DFT results

With vdW-DF3-opt2, we obtain for SrPdIn(0 0 1) surface (space group Pnma) (12.7-Å-thick slab) an electronic density of states near the Fermi level (within about 0.2 eV) of 0.631 states/eV per atom. With HSE06 hybrid DFT, we obtain for CoGe2 (space group I4/mcm) an electronic density of states near the Fermi level (within about 0.2 eV) of 0.286 states/eV per atom. Calculations on the (0001) surface of YGa3 (space group R-3m) (9.2 Å film) with vdW-DF3-opt2 yield an electronic density of states near the Fermi level (within about 0.2 eV) of 0.723 states/eV per atom. With DFT (PBEsol), we obtain for MoCo5Pt6(0 0 1) surface (space group Immm) (5.7-Å-thick slab) an electronic density of states near the Fermi level (within about 0.2 eV) of 1.447 states/eV per atom, a degree of spin polarisation around EF of -60.19 % and a maximum spin magnetic moment on a single atom of 1.912 μB. With HSEsol+SOC, we obtain for Ba4MgIn(1 1 0) surface (space group P4/mmm) (9.0-Å-thick slab) (remark: doubtful) an electronic density of states near the Fermi level (within about 0.2 eV) of 0.964 states/eV per atom. With HSE06 hybrid DFT, we obtain for Hf3Pd2NiGaAl2(0 1 0) surface (space group Amm2) (6.1-Å-thick slab) an electronic density of states near the Fermi level (within about 0.2 eV) of 0.590 states/eV per atom. Calculations on IrRhZn4Si2(11-20) surface (space group P-6m2) (6.0-Å-thick slab) with DFT-LDA (remark: doubtful) yield an electronic density of states near the Fermi level (within about 0.2 eV) of 0.452 states/eV per atom. Calculations on BaMg3(1 1 0) surface (space group Fm-3m) (11.0-Å-thick slab) with r2SCAN meta-GGA yield an electronic density of states near the Fermi level (within about 0.2 eV) of 0.769 states/eV per atom.